Simulation summary

WC gives rhombohedral SnHfGe2 in #160 a mean Fermi speed of 2.740 10⁵ m/s.
PET-OMAD-S (machine-learned potential) gives tetragonal zirconia a lowest ω_opt(Γ) (< 0 if imaginary) of 120.4 1/cm.
When TiFe6Ge6 (P6/mmm) is measured, a = 5.024, c = 8.01 Å (Fe3Mn4Ge6 type, polycrystal, X-ray diffraction). GGA-PBE gives hexagonal TiFe6Ge6 in #191 a D_calc of 7.744 g/cm³, a mean nearest-neighbour distance of 2.513 Å, an a-axis length of 5.017 Å, a lattice parameter c of 8.054 Å and an average Ti-site bond length (20 nearest neighbors) of 3.066 Å.
PBE+U gives rhombohedral MgMnTi2O6 in #146 a net spin moment of 0.0 Bohr magnetons per atom.
MS2 gives tetragonal NbSF2 in #123 (-4.5% (001) biaxial strain) a mean density of states in a window of roughly ±0.2 eV centred on E_F of 0.385 states/eV per atom, a mean Fermi speed of 5.733 10⁵ m/s, an energy difference ΔE with respect to the unstrained lattice of 80.47 meV per atom and an average in-plane stress (σ_xx + σ_yy)/2 (tensile > 0) of -16.43 GPa.
GGA-PBEsol predicts that cubic Li2PtGa in #216 has a mean density of states in a window of roughly ±0.2 eV centred on E_F of 0.338 states/eV per atom, a mean Fermi speed of 8.666 10⁵ m/s, a ħω_p (directional average) of 7.386 eV and a product of resistivity and electron mean free path, averaged over directions of 8.605 10⁻¹⁶ Ω m².
rSCAN predicts that trigonal WVSeTe3 in #156 (remark: doubtful: it includes the strain energy of another functional's geometry) has an enthalpy of formation of -0.3 eV/atom.
GGA-PBEsol predicts that hexagonal EuYRu4Al6 in #191 (+2.25% shear, axes [1-100] and [0001]) has a net spin moment of 0.6 Bohr magnetons per atom.
HSE06@PBE gives beta-sodium disulfide in #194 (-0.5% (0001) biaxial strain) a computed bandgap of 2.3 eV.
DFT-LDA predicts that delta1-molybdenum mononitride (under uniaxial strain of +2% in the [1-100] direction) (remark: without LO-TO splitting) has an ω_max(Γ) of 522 1/cm.
GGA-PBEsol gives orthorhombic zinc silicon nitride (+0.8% (010) biaxial strain) a computed bandgap of 3.3 eV.
PET-OMat-S (machine-learned potential) gives HfWO5 in Pmn21 (-3.6% uniaxial strain along [100]) a volume per atom of 14 A^3/atom.
PET-OMat-S (machine-learned potential) gives alpha-silicon nitride (+1% (0001) biaxial strain) an energy difference ΔE with respect to the unstrained lattice of 2.957 meV per atom and an average in-plane stress (σ_xx + σ_yy)/2 (tensile > 0) of 4.444 GPa.
MACE-MPA-0 (machine-learned potential) gives orthorhombic MnCoPd3Pt3 in #25 (+2.25% shear, axes [010] and [100]) an energy difference ΔE with respect to the unstrained lattice of 2.500 meV per atom and a τ of 2.376 GPa.
GFN1-xTB (tight binding) gives trigonal GeSi5C6 in #156 (-3% (0001) biaxial strain) a lowest ω_opt(Γ) (< 0 if imaginary) of 103.2 1/cm.
GGA-PBEsol predicts that tetragonal In2AsSb in #115 has an enthalpy of formation of -0.1 eV/atom.
GGA-PBEsol gives HfNiSi in F-43m (+2.25% uniaxial strain along [001]) a D_calc of 9.245 g/cm³, a mean nearest-neighbour distance of 2.492 Å, a shortest center-to-vertex distance in the Hf coordination polyhedron of 2.492 Å, a maximum distance from Hf to its first-shell neighbors of 2.492 Å and a mean strain normal to the load axis of -0.575 %.
vdW-DF-C09 gives hexagonal ReSTe in #187 a mean density of states in a window of roughly ±0.2 eV centred on E_F of 0.842 states/eV per atom.
GFN1-xTB (tight binding) predicts that Nb7V in P2/m has a volume per atom of 18 A^3/atom.
GGA-PBE predicts that trigonal PbHgTe2 in #156 has a harmonic mean of the directional hole effective masses of 0.479 mₑ.
rev-vdW-DF2 predicts that WMoS2Te2 in P-6m2 has a B_0 of 51 GPa.
GGA-PBE gives monoclinic NiMn3Te4 in #12 a net spin moment of 0.4 Bohr magnetons per atom.
PBE+SOC gives a sheet of HfSSe an E_vac − E_CBM of 5.1 eV.
r2SCAN meta-GGA predicts that Sn4S5Se3 in P3m1 has an electron band mass of 0.35 mₑ.
SevenNet-l3i5 (machine-learned potential) gives orthorhombic AuNi2Sn in #40 a B_0 of 126 GPa.
revTPSS gives BaMn2Bi2 in I4/mmm (remark: doubtful: the gap is so narrow that the bands may be crossed or inverted) a computed E_g^dir of 0.228 eV.
SevenNet-l3i5 (machine-learned potential) gives orthorhombic NaLiFe2F6 in #38 (remark: doubtful: it relaxed to a cell whose proportions differ from the given one's by over 8%; without LO-TO splitting) an ω_max(Γ) of 379 1/cm.
GGA-PBE predicts that orthorhombic SrMgO2 in #62 has an electron band mass of 0.36 mₑ.
rev-vdW-DF2 gives tetragonal MgSn5O6 in #99 a computed bandgap of 0.7 eV.
GGA-PBEsol predicts that an ultrathin sheet of SnHfSSe3 has a mean nearest-neighbour distance of 2.600 Å, a distance between the outermost atomic planes of 3.231 Å, an a-axis length of 3.681 Å, a b of 6.565 Å and an average Hf-site bond length (6 nearest neighbors) of 2.647 Å.
HSE06 hybrid DFT gives trigonal Cd2PCl in #156 a computed bandgap of 0.0 eV.
GGA-PBE predicts that TaSbS5 in I4mm has a mean density of states in a window of roughly ±0.2 eV centred on E_F of 0.448 states/eV per atom.